Computed values

## rhombohedral LiBeP (space group R-3m)
r²SCAN+D3(BJ) results
mean electron effective mass: 0.32 electron masses